Compound; Symmetry; Case; Functional; Remark; Result
InAuIrMg; P4mm; -; r2SCAN meta-GGA; metallic, and in good metals electrons carry most of the heat; "bulk over shear modulus 3.34; longitudinal sound speed 3.69 km/s; transverse sound speed 1.71 km/s; mean sound speed 1.92 km/s; Debye temperature 222 K; minimum lattice thermal conductivity 0.59 W/(m K)"
1H-AlCaSi; P6̄m2; -; r2SCAN meta-GGA; -; formation energy -0.4 eV per atom
RuWTa₃; Cmcm; -; r2SCAN meta-GGA; -; "interband ε2 (3 eV) 24; interband ε2 (5 eV) 15"
CoMo₅Nb₆; Immm; -; r2SCAN meta-GGA; -; "log moment slope with log volume 1.84; hydrostatic bulk modulus 215 GPa"
Ag₂LaCa; P4/mmm; -; r2SCAN meta-GGA; -; "nearest neighbours (Ca–Ag) 3.25 Å; nearest neighbours (La–Ag) 3.25 Å"
SnGaSr; P6₃/mmc; recoil-free γ-ray resonance absorption by tin-119; r2SCAN meta-GGA; -; "isomer shift against CaSnO3 or SnO2 (Sn) 1.92 mm/s; quadrupole splitting (Sn) 0.72 mm/s; field gradient Vzz (Sn) -8.69 ×10²¹ V/m²; field gradient's asymmetry (Sn) 0.00"
Zn₆AuHf₂; P3̄m1; -; r2SCAN meta-GGA; -; resistivity times mean free path along worst axis 13.6 ×10⁻¹⁶ Ω m²
MnKRbSe₂S; C2/m; -; r2SCAN+rVV10; -; "hole mass (along c) 3.1 m_e; hole mass (along b) 11 m_e"
Bi₂Ba₇AsO₂; I4/mmm; -; r2SCAN+rVV10; -; "electrons per atom (filled shells, Ba 5p) 5.9; band centre from the Fermi level (filled shells, Ba 5p) -14.77 eV; electrons per atom (filled shells, Bi 6s) 1.8; band centre from the Fermi level (filled shells, Bi 6s) -10.76 eV; electrons per atom (filled shells, Bi 6p) 4.8; band centre from the Fermi level (filled shells, Bi 6p) -2.26 eV"
InLiKCl₅; C2/c; -; r2SCAN+rVV10; -; volume 26 Å³ per atom
Ni₈Mg₃Y; R3m; -; r2SCAN meta-GGA; -; "field gradient Vzz (Y) -0.82 ×10²¹ V/m²; field gradient's asymmetry (Y) 0.00"
Ag4Zn5Sn; Immm; -; r2SCAN meta-GGA; -; "mean Bader basin volume (Ag) 19.1 Å³; mean Bader basin volume (Zn) 14.3 Å³; mean Bader basin volume (Sn) 24.2 Å³"